DFT results

Crystal; Symmetry; Case; Functional; Remark; Seebeck coefficient at 900 K (doping 1e+18 per cm³) [μV/K]; Seebeck coefficient at 900 K (doping 1e+19 per cm³) [μV/K]; Seebeck coefficient at 900 K (doping 1e+20 per cm³) [μV/K]; Seebeck coefficient at 900 K (doping 1e+21 per cm³) [μV/K]
bismuth pyrotitanate; C2/m; free holes; r²SCAN with spin–orbit coupling; -; 755; 557; 359; 166
Mg3SnC4O12; R32; free holes; HSE06 with spin–orbit coupling; The holes are so heavy that they may hop rather than move in bands, which the calculation assumes; 812; 614; 415; 212
Bi2Sr2O5; P21/m; free holes; r²SCAN with spin–orbit coupling; -; 762; 564; 366; 172
tungsten difluoride dioxide; Cmcm; free holes; HSE06 with spin–orbit coupling; -; 751; 552; 354; 158
cesium monouranate; I4/mmm; CB electrons; r²SCAN with spin–orbit coupling; "The undoped crystal's own electrons and holes change the coefficient by 10 μV/K or more up to 10¹⁸ per cm³ at 900 K, and the second set's often at heavier doping and lower temperature too. Those values hang on the gap, and on giving electrons and holes the same relaxation time. r2SCAN usually makes a gap too narrow. HSE06 gives these bands a gap of 3.00 eV; The electrons are so heavy that they may hop rather than move in bands, which the calculation assumes"; -822; -671; -473; -278
In2GeS4; C2/m; electrons; r²SCAN with spin–orbit coupling; The undoped crystal's own electrons and holes change the coefficient by 10 μV/K or more up to 10¹⁹ per cm³ at 900 K, and the second set's often at heavier doping and lower temperature too. Those values hang on the gap, and on giving electrons and holes the same relaxation time. r2SCAN usually makes a gap too narrow. HSE06 gives these bands a gap of 1.15 eV; -276; -418; -242; -88
Zn5TeSe4; I-4m2; free holes; HSE06 with spin–orbit coupling; -; 666; 469; 285; 125
CaGe3S4; Cmcm; CB electrons; r²SCAN with spin–orbit coupling; The undoped crystal's own electrons and holes change the coefficient by 10 μV/K or more up to 10¹⁸ per cm³ at 900 K, and the second set's often at heavier doping and lower temperature too. Those values hang on the gap, and on giving electrons and holes the same relaxation time. r2SCAN usually makes a gap too narrow. HSE06 gives these bands a gap of 1.10 eV; -510; -452; -273; -133